Simulation summary

* cubic OsCaSrH6 [F-43m]: SCAN mean atomic volume 11.3 Å3/atom
* monoclinic Mn6S4SeTe [Cm], +1% uniaxial strain along [001]: r2SCAN (remark: not the ground state) mean atomic volume 24.6 Å3/atom